We ran Boltzmann equation in PET-OMat, on a structure that the potential relaxed and DFT didn't on barium zirconium borate [R-3, #148] (temperature: 300) and found that its share of the lattice thermal conductivity that is tunnelling between modes at 300 K by the Boltzmann equation in a learned potential is 21 %, its share of the heat-carrying phonons' scattering that is by four-phonon collisions at 300 K by the Boltzmann equation in a learned potential is 25 % and its free path beyond which half of the heat is carried at 300 K by the Boltzmann equation in a learned potential is 3.1 nm.

We ran Boltzmann equation in PET-MAD, on a structure that the potential relaxed and DFT didn't on RbCdSb [P2_13, #198] (temperature: 300) and found that its share of the lattice thermal conductivity that is tunnelling between modes at 300 K by the Boltzmann equation in a learned potential is 18 %, its share of the heat-carrying phonons' scattering that is by four-phonon collisions at 300 K by the Boltzmann equation in a learned potential is 8 % and its free path beyond which half of the heat is carried at 300 K by the Boltzmann equation in a learned potential is 10.2 nm.

When 1T-HfSe2 [P-3m1] (temperature: 300) is calculated with Boltzmann equation in PET-MAD, on a structure that the potential relaxed and DFT didn't, the share of the lattice thermal conductivity that is tunnelling between modes at 300 K by the Boltzmann equation in a learned potential is 1 %, the share of the heat-carrying phonons' scattering that is by four-phonon collisions at 300 K by the Boltzmann equation in a learned potential is 12 % and the free path beyond which half of the heat is carried at 300 K by the Boltzmann equation in a learned potential is 57.3 nm.

We ran Boltzmann equation in PET-OMat, on a structure that the potential relaxed and DFT didn't on Ce2SbON [P42/mmc] (temperature: 300) and found that its share of the lattice thermal conductivity that is tunnelling between modes at 300 K by the Boltzmann equation in a learned potential is 2 %, its share of the heat-carrying phonons' scattering that is by four-phonon collisions at 300 K by the Boltzmann equation in a learned potential is 11 % and its free path beyond which half of the heat is carried at 300 K by the Boltzmann equation in a learned potential is 18.5 nm.

We ran Boltzmann equation in PET-MAD, on a structure that the potential relaxed and DFT didn't on BaLa2O4 [Pnma] (temperature: 300) and found that its share of the lattice thermal conductivity that is tunnelling between modes at 300 K by the Boltzmann equation in a learned potential is 21 %, its share of the heat-carrying phonons' scattering that is by four-phonon collisions at 300 K by the Boltzmann equation in a learned potential is 11 % and its free path beyond which half of the heat is carried at 300 K by the Boltzmann equation in a learned potential is 10.4 nm.

We ran Boltzmann equation in PET-OMat, on a structure that the potential relaxed and DFT didn't on Ba3Co(CN)3 [P6_3/m, #176] (temperature: 300) and found that its share of the lattice thermal conductivity that is tunnelling between modes at 300 K by the Boltzmann equation in a learned potential is 6 %, its share of the heat-carrying phonons' scattering that is by four-phonon collisions at 300 K by the Boltzmann equation in a learned potential is 14 % and its free path beyond which half of the heat is carried at 300 K by the Boltzmann equation in a learned potential is 40.9 nm.

When monoclinic aluminum orthoniobate (temperature: 300) is calculated with Boltzmann equation in PET-MAD, on a structure that the potential relaxed and DFT didn't, the share of the lattice thermal conductivity that is tunnelling between modes at 300 K by the Boltzmann equation in a learned potential is 3 %, the share of the heat-carrying phonons' scattering that is by four-phonon collisions at 300 K by the Boltzmann equation in a learned potential is 5 % and the free path beyond which half of the heat is carried at 300 K by the Boltzmann equation in a learned potential is 49.3 nm.

We ran Boltzmann equation in PET-OMat, on a structure that the potential relaxed and DFT didn't on Dy3BiGe3S12 [R3c] (temperature: 300) and found that its share of the lattice thermal conductivity that is tunnelling between modes at 300 K by the Boltzmann equation in a learned potential is 68 %, its share of the heat-carrying phonons' scattering that is by four-phonon collisions at 300 K by the Boltzmann equation in a learned potential is 10 % and its free path beyond which half of the heat is carried at 300 K by the Boltzmann equation in a learned potential is 1.0 nm.

We ran Boltzmann equation in PET-MAD, on a structure that the potential relaxed and DFT didn't on platinous sulfide [P4_2/mmc, #131] (temperature: 300) and found that its share of the lattice thermal conductivity that is tunnelling between modes at 300 K by the Boltzmann equation in a learned potential is 0.0 %, its share of the heat-carrying phonons' scattering that is by four-phonon collisions at 300 K by the Boltzmann equation in a learned potential is 11 % and its free path beyond which half of the heat is carried at 300 K by the Boltzmann equation in a learned potential is 153.9 nm.

When lanthanum yttriate [R3c, #161] (temperature: 300) is calculated with Boltzmann equation in PET-MAD, on a structure that the potential relaxed and DFT didn't, the share of the lattice thermal conductivity that is tunnelling between modes at 300 K by the Boltzmann equation in a learned potential is 4 %, the share of the heat-carrying phonons' scattering that is by four-phonon collisions at 300 K by the Boltzmann equation in a learned potential is 4 % and the free path beyond which half of the heat is carried at 300 K by the Boltzmann equation in a learned potential is 96.0 nm.

When K3Ag3As2 [R-3m, #166] (temperature: 300) is calculated with Boltzmann equation in PET-MAD, on a structure that the potential relaxed and DFT didn't, the share of the lattice thermal conductivity that is tunnelling between modes at 300 K by the Boltzmann equation in a learned potential is 20 %, the share of the heat-carrying phonons' scattering that is by four-phonon collisions at 300 K by the Boltzmann equation in a learned potential is 15 % and the free path beyond which half of the heat is carried at 300 K by the Boltzmann equation in a learned potential is 6.8 nm.

We ran Boltzmann equation in PET-MAD, on a structure that the potential relaxed and DFT didn't on RbLuO2 [R-3m, #166] (temperature: 300) and found that its share of the lattice thermal conductivity that is tunnelling between modes at 300 K by the Boltzmann equation in a learned potential is 2 %, its share of the heat-carrying phonons' scattering that is by four-phonon collisions at 300 K by the Boltzmann equation in a learned potential is 13 % and its free path beyond which half of the heat is carried at 300 K by the Boltzmann equation in a learned potential is 23.5 nm.

We ran Boltzmann equation in PET-MAD, on a structure that the potential relaxed and DFT didn't on CsSrBiO3 [P3, #143] (temperature: 300) and found that its share of the lattice thermal conductivity that is tunnelling between modes at 300 K by the Boltzmann equation in a learned potential is 16 %, its share of the heat-carrying phonons' scattering that is by four-phonon collisions at 300 K by the Boltzmann equation in a learned potential is 10 % and its free path beyond which half of the heat is carried at 300 K by the Boltzmann equation in a learned potential is 18.5 nm.

When SrTeS3 [P2_12_12_1, #19] (temperature: 300) is calculated with Boltzmann equation in PET-MAD, on a structure that the potential relaxed and DFT didn't, the share of the lattice thermal conductivity that is tunnelling between modes at 300 K by the Boltzmann equation in a learned potential is 40 %, the share of the heat-carrying phonons' scattering that is by four-phonon collisions at 300 K by the Boltzmann equation in a learned potential is 11 % and the free path beyond which half of the heat is carried at 300 K by the Boltzmann equation in a learned potential is 3.3 nm.

When CsRbGeSe3 [C2/m] (temperature: 300) is calculated with Boltzmann equation in PET-MAD, on a structure that the potential relaxed and DFT didn't, the share of the lattice thermal conductivity that is tunnelling between modes at 300 K by the Boltzmann equation in a learned potential is 29 %, the share of the heat-carrying phonons' scattering that is by four-phonon collisions at 300 K by the Boltzmann equation in a learned potential is 19 % and the free path beyond which half of the heat is carried at 300 K by the Boltzmann equation in a learned potential is 5.7 nm.

We ran Boltzmann equation in PET-MAD, on a structure that the potential relaxed and DFT didn't on yttrium titanium oxysulfide [I4/mmm, #139] (temperature: 300) and found that its share of the lattice thermal conductivity that is tunnelling between modes at 300 K by the Boltzmann equation in a learned potential is 7 %, its share of the heat-carrying phonons' scattering that is by four-phonon collisions at 300 K by the Boltzmann equation in a learned potential is 6 % and its free path beyond which half of the heat is carried at 300 K by the Boltzmann equation in a learned potential is 19.1 nm.

We ran Boltzmann equation in PET-MAD, on a structure that the potential relaxed and DFT didn't on MgPdS2Cl2 [P-3m1, #164] (temperature: 300) and found that its share of the lattice thermal conductivity that is tunnelling between modes at 300 K by the Boltzmann equation in a learned potential is 0.0 %, its share of the heat-carrying phonons' scattering that is by four-phonon collisions at 300 K by the Boltzmann equation in a learned potential is 9 % and its free path beyond which half of the heat is carried at 300 K by the Boltzmann equation in a learned potential is 116.2 nm.

When Rb3Na2ThP3 [C2/m] (temperature: 300) is calculated with Boltzmann equation in PET-MAD, on a structure that the potential relaxed and DFT didn't, the share of the lattice thermal conductivity that is tunnelling between modes at 300 K by the Boltzmann equation in a learned potential is 20 %, the share of the heat-carrying phonons' scattering that is by four-phonon collisions at 300 K by the Boltzmann equation in a learned potential is 14 % and the free path beyond which half of the heat is carried at 300 K by the Boltzmann equation in a learned potential is 16.6 nm.

We ran Boltzmann equation in PET-MAD, on a structure that the potential relaxed and DFT didn't on LiHfNSe [R-3m] (temperature: 300) and found that its share of the lattice thermal conductivity that is tunnelling between modes at 300 K by the Boltzmann equation in a learned potential is 2 %, its share of the heat-carrying phonons' scattering that is by four-phonon collisions at 300 K by the Boltzmann equation in a learned potential is 7 % and its free path beyond which half of the heat is carried at 300 K by the Boltzmann equation in a learned potential is 27.2 nm.

We ran Boltzmann equation in PET-OMat, on a structure that the potential relaxed and DFT didn't on CoAsS [P213] (temperature: 300) and found that its share of the lattice thermal conductivity that is tunnelling between modes at 300 K by the Boltzmann equation in a learned potential is 1 %, its share of the heat-carrying phonons' scattering that is by four-phonon collisions at 300 K by the Boltzmann equation in a learned potential is 3 % and its free path beyond which half of the heat is carried at 300 K by the Boltzmann equation in a learned potential is 76.5 nm.

When tetragonal barium tungsten oxide (temperature: 300) is calculated with Boltzmann equation in PET-MAD, on a structure that the potential relaxed and DFT didn't, the share of the lattice thermal conductivity that is tunnelling between modes at 300 K by the Boltzmann equation in a learned potential is 8 %, the share of the heat-carrying phonons' scattering that is by four-phonon collisions at 300 K by the Boltzmann equation in a learned potential is 13 % and the free path beyond which half of the heat is carried at 300 K by the Boltzmann equation in a learned potential is 17.9 nm.

We ran Boltzmann equation in PET-MAD, on a structure that the potential relaxed and DFT didn't on CsLi2PS4 [I-42m, #121] (temperature: 300) and found that its share of the lattice thermal conductivity that is tunnelling between modes at 300 K by the Boltzmann equation in a learned potential is 16 %, its share of the heat-carrying phonons' scattering that is by four-phonon collisions at 300 K by the Boltzmann equation in a learned potential is 11 % and its free path beyond which half of the heat is carried at 300 K by the Boltzmann equation in a learned potential is 8.3 nm.

We ran Boltzmann equation in PET-MAD, on a structure that the potential relaxed and DFT didn't on KCd2Zn2P3 [R-3m] (temperature: 300) and found that its share of the lattice thermal conductivity that is tunnelling between modes at 300 K by the Boltzmann equation in a learned potential is 6 %, its share of the heat-carrying phonons' scattering that is by four-phonon collisions at 300 K by the Boltzmann equation in a learned potential is 15 % and its free path beyond which half of the heat is carried at 300 K by the Boltzmann equation in a learned potential is 12.0 nm.

We ran Boltzmann equation in PET-MAD, on a structure that the potential relaxed and DFT didn't on LaRhS3 [Cmcm] (temperature: 300) and found that its share of the lattice thermal conductivity that is tunnelling between modes at 300 K by the Boltzmann equation in a learned potential is 2 %, its share of the heat-carrying phonons' scattering that is by four-phonon collisions at 300 K by the Boltzmann equation in a learned potential is 8 % and its free path beyond which half of the heat is carried at 300 K by the Boltzmann equation in a learned potential is 46.2 nm.